DFT results

r2SCAN+rVV10 gives the band of the scissor of AsH2 bonded to Ge (one mode per cell) at the reacting site after the step AsH3(g) → AsH2* + H* (at the two atoms of one dimer (bare Ge and bare Ge)) on Si(001)-2×1 with adsorbed H on all spectator sites (2.4 nm² cell) (remark: the product may have lower forms) a harmonic frequency of 975 cm^-1 and a harmonic wavenumber after deuteration (H → D) of 694 cm^-1.
r2SCAN+rVV10 predicts that the band of the Hf-Cl stretch of Cl bonded to Hf (mixed with the torsion of OH bonded to Si; one mode per cell) at the reacting site before the step O-H* + O-HfCl3* → (O)2HfCl2* + HCl (earlier: HfCl4 binds at O-H and loses Cl as HCl) on amorphous SiO2 with 4.1 OH per nm² (1.5 nm² cell) (remark: such values missed their lab check in r2SCAN+rVV10; one small patch, and a learned potential made the glass; less sure, as it couples to atoms that were held) has a harmonic frequency of 393 cm^-1.
PBEsol predicts that the band of the antisymmetric Ga-F stretch of F bonded to two Ga (mixed with the skeletal bend at Ga bonded to two F and three O; 4 modes per cell) on fluorinated β-Ga2O3(010), with 2.9 terminal F and 8.7 bridging F per nm² (1.4 nm² cell) (remark: such values missed their lab check in r2SCAN+rVV10) has an intensity-weighted average harmonic wavenumber of 529 cm^-1.
PBEsol at r2SCAN's lattice gives a carbon self-interstitial complexed with a hydrogen interstitial (C_i–H_i) in 4H-silicon carbide (4H polytype, charge -1, C1 symmetry, local vibrational mode: the 2nd highest of 7 found about its light atoms, a bend or wag of H across its bond to C) (remark: further local modes may be missing) a harmonic vibrational frequency of 1382 cm^-1.
PBEsol gives the band of the umbrella of CH3 bonded to Si (3 modes per cell) at the reacting site after the step N-H* + SiMe3(NMe2) → N-SiMe3* + HNMe2 on AlN(10-10) with 1 ML NH2 atop surface Al and 1 ML H atop surface N (one per site) (0.9 nm² cell) (remark: the product may have lower forms) an intensity-weighted average harmonic wavenumber of 1204 cm^-1.
PBEsol at r2SCAN's lattice gives a carbon interstitial (C_i) in monoclinic hafnia (charge +1, C1 symmetry, local vibrational mode: the highest of 2) (remark: its lab check passed, but had no case like this) a harmonic vibrational frequency of 1009 cm^-1.
HSE06 at r2SCAN's lattice gives substitutional germanium on the silicon site complexed with a hydrogen interstitial (Ge_Si–H_i) in beta-silicon nitride (charge -1, Cs symmetry, local vibrational mode: the 2nd highest of 2, a bend or wag of H across its bond to N) (remark: may lie within the host's longitudinal optical band) a harmonic vibrational frequency of 1180 cm^-1.
r²SCAN predicts that substitutional boron on the gallium site complexed with a missing gallium atom (B_Ga–v_Ga) in alpha-gallium nitride (charge -3, C1 symmetry, further mode above the host's phonon bands: the highest of 2, largest on an N with 3 Ga as neighbours) (remark: the defect has a further local mode, which wasn't calculated; further local modes may be missing) has a harmonic vibrational frequency of 804 cm^-1.
rev-vdW-DF2 gives the band of the skeletal bend at Mo bonded to Cl and three O (the higher in wavenumber of 2 such; one mode per cell) at the reacting site after the step O-H* + MoO2Cl2 → O-MoO2Cl* + HCl on dimerized Ge(100)-(2×1) slab with one Ge–OH and one Ge–H bond per dimer (all Ge–OH on the same side of the row) (1.3 nm² cell) (remark: the product may have lower forms) a harmonic frequency of 352 cm^-1.
r²SCAN predicts that a hydrogen interstitial (H_i) in alpha-aluminum oxide (charge -1, S6 symmetry, local vibrational mode: the highest of 2, an asymmetric Al-H-Al stretch) (remark: rough, as the stretch pulls hard on its neighbours) has a harmonic vibrational frequency of 2198 cm^-1 and a harmonic LVM frequency ω after D-for-H substitution at the defect of 1571 cm^-1.